Relaxed structures from a DFT study of Al on Y's site next to F on O's site in Y2O3 (Ia-3)

They can include metastable forms, forms that only their symmetry keeps from distorting, and reference structures, such as a clean host or a free molecule. Many lattices were held, and may come from another functional. Learned potentials proposed many of the starting structures, and made any amorphous part.

A supercell with the defect (1 Al, 1 F, 47 O and 31 Y atoms, charge +1), relaxed in r2SCAN:
80
Lattice="0 10.6089 0 0 0 -10.6089 -10.6089 0 0" pbc="T T T"
Y -2.647 2.297 -10.603
Y -10.603 5.305 -10.606
O -6.826 1.377 -9.569
O -3.805 3.924 -9.569
O -1.491 9.241 -9.578
O -9.104 6.667 -9.539
O -9.544 3.762 -9.265
O -6.339 9.122 -9.263
O -1.027 1.482 -9.236
O -4.255 6.797 -9.233
O -3.942 1.032 -9.131
O -6.691 4.242 -9.144
O -1.368 6.349 -9.12
O -9.227 9.593 -9.094
Y -5.295 2.659 -8.309
Y -10.596 7.957 -8.313
Y -2.307 -0.001 -7.969
Y -8.284 5.303 -7.955
Y -2.983 5.302 -7.958
Y -7.609 10.603 -7.966
Y -10.598 2.642 -7.61
Y -5.301 7.956 -7.626
O -9.21 1.029 -6.76
O -1.366 4.25 -6.785
O -6.69 6.367 -6.773
O -3.938 9.573 -6.781
O -6.327 1.502 -6.656
O -4.254 3.806 -6.686
O -1.016 9.115 -6.669
O -9.547 6.845 -6.645
O -9.1 3.93 -6.353
O -3.805 6.683 -6.353
O -6.817 9.235 -6.356
O -1.469 1.348 -6.314
Y -7.906 2.325 -5.356
Y -2.659 2.983 -5.297
Y -10.607 5.33 -5.296
Y -5.291 5.305 -5.305
Y -7.93 7.657 -5.262
Y -2.651 8.291 -5.296
Y -10.604 10.554 -5.327
Y -5.332 10.57 -5.286
O -3.883 1.365 -4.256
O -6.803 3.914 -4.265
O -1.493 6.684 -4.254
F -9.759 1.74 -4.151
O -1.038 3.801 -3.912
O -6.344 6.793 -3.931
O -4.262 9.109 -3.921
O -8.925 9.53 -3.916
O -3.94 4.233 -3.801
O -9.223 6.422 -3.794
O -1.355 9.579 -3.817
O -6.899 0.978 -3.712
Y -5.341 2.641 -2.986
Y -10.587 7.998 -2.923
Y -3.007 0.002 -2.654
Y -7.617 5.316 -2.655
Y -2.317 5.309 -2.653
Al -8.029 10.585 -2.637
Y -0.028 2.667 -2.291
Y -5.335 7.965 -2.314
O -6.836 9.652 -1.617
O -1.36 1.045 -1.503
O -8.921 1.163 -1.483
O -9.232 4.214 -1.51
O -3.947 6.365 -1.509
O -4.265 1.5 -1.386
O -6.352 3.825 -1.384
O -1.072 6.768 -1.384
O -9.693 8.931 -1.198
O -6.806 6.699 -1.056
O -3.868 9.241 -1.053
O -1.473 3.906 -1.045
Y -7.932 2.957 -0.054
Y -10.575 10.56 -0.056
Y -5.338 0.021 -0.023
Y -5.302 5.314 -0.004
Y -2.658 7.619 -0.009
Y -7.987 8.292 -0.005

A supercell with the defect (1 Al, 1 F, 47 O and 31 Y atoms, charge +1), relaxed in HSE06:
80
Lattice="0 10.6089 0 0 0 -10.6089 -10.6089 0 0" pbc="T T T"
Y -2.646 2.295 -10.603
Y -10.603 5.304 -10.604
O -6.823 1.378 -9.568
O -3.808 3.923 -9.567
O -1.489 9.239 -9.574
O -9.107 6.667 -9.538
O -9.542 3.764 -9.262
O -6.343 9.127 -9.262
O -1.031 1.481 -9.236
O -4.252 6.794 -9.232
O -3.942 1.035 -9.134
O -6.689 4.242 -9.146
O -1.369 6.35 -9.121
O -9.227 9.588 -9.096
Y -5.294 2.659 -8.311
Y -10.596 7.955 -8.314
Y -2.304 0 -7.971
Y -8.287 5.303 -7.955
Y -2.985 5.301 -7.958
Y -7.609 10.601 -7.966
Y -10.598 2.643 -7.608
Y -5.3 7.956 -7.625
O -9.211 1.031 -6.757
O -1.367 4.249 -6.781
O -6.688 6.366 -6.771
O -3.937 9.57 -6.78
O -6.334 1.5 -6.657
O -4.252 3.806 -6.685
O -1.019 9.119 -6.669
O -9.546 6.841 -6.647
O -9.1 3.931 -6.355
O -3.809 6.682 -6.355
O -6.813 9.233 -6.358
O -1.469 1.35 -6.321
Y -7.906 2.324 -5.357
Y -2.658 2.987 -5.296
Y -10.606 5.33 -5.295
Y -5.289 5.303 -5.304
Y -7.924 7.647 -5.268
Y -2.651 8.291 -5.295
Y -5.329 10.569 -5.29
Y -0.004 10.558 -5.33
O -3.888 1.365 -4.255
O -6.798 3.912 -4.262
O -1.488 6.684 -4.254
F -9.774 1.752 -4.158
O -1.042 3.809 -3.908
O -6.344 6.789 -3.931
O -4.26 9.111 -3.923
O -8.935 9.532 -3.923
O -3.937 4.234 -3.803
O -9.219 6.423 -3.796
O -1.357 9.576 -3.82
O -6.901 0.984 -3.713
Y -5.338 2.643 -2.986
Y -10.584 7.999 -2.924
Y -3.012 0.001 -2.654
Y -7.612 5.315 -2.654
Y -2.311 5.311 -2.652
Al -8.034 10.584 -2.638
Y -0.03 2.671 -2.286
Y -5.333 7.963 -2.313
O -6.841 9.646 -1.618
O -1.362 1.047 -1.5
O -8.93 1.162 -1.484
O -9.229 4.213 -1.504
O -3.943 6.366 -1.506
O -4.263 1.495 -1.386
O -6.351 3.828 -1.383
O -1.071 6.765 -1.383
O -9.696 8.931 -1.197
O -6.801 6.699 -1.057
O -3.872 9.241 -1.055
O -1.467 3.905 -1.044
Y -10.58 10.552 -0.057
Y -5.338 0.022 -0.021
Y -7.926 2.967 -0.048
Y -5.299 5.315 -0.004
Y -2.656 7.615 -0.008
Y -7.991 8.294 -0.007

A supercell with the defect (1 Al, 1 F, 47 O and 31 Y atoms, charge +1), relaxed in PBEsol:
80
Lattice="0 10.6089 0 0 0 -10.6089 -10.6089 0 0" pbc="T T T"
Y -2.647 2.292 -10.602
Y -10.604 5.305 -10.604
O -6.815 1.379 -9.565
O -3.814 3.921 -9.566
O -1.48 9.238 -9.577
O -9.114 6.67 -9.539
O -9.543 3.773 -9.258
O -6.341 9.129 -9.261
O -1.031 1.478 -9.234
O -4.254 6.789 -9.23
O -3.939 1.034 -9.136
O -6.693 4.24 -9.148
O -1.373 6.351 -9.124
O -9.225 9.586 -9.103
Y -5.295 2.658 -8.314
Y -10.596 7.955 -8.318
Y -2.3 0 -7.971
Y -8.293 5.301 -7.954
Y -2.991 5.301 -7.957
Y -7.605 10.601 -7.967
Y -10.6 2.643 -7.604
Y -5.301 7.956 -7.62
O -9.211 1.032 -6.761
O -1.371 4.248 -6.777
O -6.693 6.368 -6.768
O -3.935 9.57 -6.776
O -6.334 1.496 -6.657
O -4.253 3.81 -6.686
O -9.547 6.833 -6.651
O -1.021 9.122 -6.674
O -9.108 3.927 -6.355
O -3.815 6.684 -6.355
O -6.807 9.231 -6.361
O -1.466 1.351 -6.32
Y -7.907 2.318 -5.356
Y -2.66 2.99 -5.296
Y -5.292 5.302 -5.304
Y 0.001 5.33 -5.295
Y -7.926 7.645 -5.27
Y -2.652 8.296 -5.296
Y -5.33 10.568 -5.287
Y -0.002 10.555 -5.334
O -3.887 1.366 -4.253
O -6.796 3.911 -4.262
O -1.486 6.687 -4.251
F -9.766 1.738 -4.149
O -1.042 3.811 -3.907
O -6.346 6.786 -3.929
O -4.258 9.114 -3.921
O -8.94 9.517 -3.936
O -3.937 4.232 -3.806
O -9.22 6.423 -3.802
O -1.358 9.576 -3.825
O -6.9 0.979 -3.718
Y -5.34 2.641 -2.989
Y -10.584 8 -2.933
Y -3.012 0.002 -2.653
Y -7.612 5.315 -2.654
Y -2.309 5.312 -2.653
Al -8.047 10.572 -2.628
Y -0.03 2.673 -2.283
Y -5.33 7.962 -2.31
O -6.826 9.642 -1.607
O -1.363 1.05 -1.495
O -8.933 1.176 -1.469
O -9.23 4.215 -1.499
O -3.941 6.366 -1.5
O -4.261 1.492 -1.387
O -6.355 3.829 -1.384
O -1.068 6.772 -1.383
O -9.668 8.956 -1.22
O -6.797 6.698 -1.058
O -3.867 9.239 -1.056
O -1.467 3.908 -1.045
Y -10.577 10.557 -0.055
Y -5.334 0.021 -0.021
Y -7.929 2.967 -0.046
Y -5.301 5.313 -0.004
Y -2.657 7.612 -0.007
Y -7.985 8.295 -0.004

A supercell with the defect (1 Al, 1 F, 47 O and 31 Y atoms, charge +1), relaxed in RPBE:
80
Lattice="0 10.6089 0 0 0 -10.6089 -10.6089 0 0" pbc="T T T"
Y -2.647 2.297 -10.601
Y -10.603 5.304 -10.602
O -6.831 1.372 -9.573
O -3.801 3.925 -9.573
O -1.49 9.245 -9.587
O -9.1 6.665 -9.545
O -9.55 3.753 -9.268
O -6.333 9.115 -9.267
O -1.022 1.491 -9.24
O -4.26 6.802 -9.234
O -3.944 1.027 -9.125
O -6.69 4.245 -9.134
O -1.367 6.344 -9.111
O -9.229 9.595 -9.091
Y -5.296 2.658 -8.309
Y -10.595 7.955 -8.314
Y -2.308 -0.001 -7.971
Y -8.283 5.302 -7.953
Y -2.985 5.3 -7.957
Y -7.609 10.601 -7.967
Y -10.598 2.642 -7.609
Y -5.303 7.955 -7.626
O -9.212 1.024 -6.771
O -1.366 4.253 -6.791
O -6.689 6.363 -6.78
O -3.941 9.578 -6.788
O -6.323 1.508 -6.653
O -4.26 3.797 -6.681
O -1.016 9.105 -6.67
O -9.554 6.854 -6.642
O -6.823 9.237 -6.354
O -1.476 1.342 -6.312
O -9.095 3.933 -6.348
O -3.802 6.679 -6.348
Y -7.903 2.323 -5.356
Y -2.659 2.981 -5.296
Y -10.608 5.331 -5.296
Y -5.294 5.304 -5.304
Y -7.934 7.661 -5.26
Y -2.654 8.29 -5.296
Y -10.604 10.544 -5.337
Y -5.333 10.568 -5.283
O -3.875 1.361 -4.26
O -6.81 3.917 -4.268
O -1.499 6.682 -4.257
F -9.768 1.737 -4.146
O -1.038 3.801 -3.912
O -6.341 6.8 -3.933
O -4.263 9.101 -3.923
O -8.919 9.517 -3.943
O -3.943 4.237 -3.793
O -9.227 6.417 -3.787
O -1.351 9.583 -3.813
O -6.895 0.978 -3.707
Y -5.343 2.639 -2.985
Y -10.586 8 -2.926
Y -3.004 0.001 -2.654
Y -7.618 5.315 -2.654
Y -2.318 5.312 -2.653
Al -8.042 10.572 -2.628
Y -0.033 2.674 -2.286
Y -5.331 7.963 -2.313
O -6.82 9.645 -1.618
O -1.357 1.043 -1.508
O -8.915 1.177 -1.463
O -9.235 4.223 -1.514
O -3.946 6.36 -1.512
O -4.266 1.504 -1.384
O -6.349 3.816 -1.379
O -1.062 6.783 -1.379
O -9.664 8.961 -1.225
O -6.81 6.692 -1.05
O -1.48 3.912 -1.038
O -3.854 9.244 -1.049
Y -7.937 2.951 -0.056
Y -10.57 10.567 -0.055
Y -5.335 0.021 -0.024
Y -5.303 5.311 -0.003
Y -2.658 7.62 -0.007
Y -7.981 8.292 -0.005
